Calculated properties

According to r2SCAN, Ag substituting for Al at the Σ3 (112)[1-10] symmetric tilt grain boundary in RhAl with the CsCl structure (area per solute atom of 0.87 nm²) (remark: not checked against measurements) has an E_seg at the most stable segregation site, relative to a substitutional site in bulk RhAl (negative if bound) of -0.42 eV.

At the r2SCAN level, Cu substituting for Rh at the coincidence interface of RhAl(110) with O-terminated α-quartz SiO2(0001) (substituting for Rh 1.4 Å from the interface plane, one solute atom per 1.25 nm², matched at 10:6 surface cells, rotated by 0°, SiO2 strained by 0.9% and -1.1%) (remark: not checked against measurements; an idealized interface, with no sites tried inside the SiO2; the partner has distorted) shows an E_seg relative to a substitutional site in bulk RhAl (negative if bound) of -1.38 eV.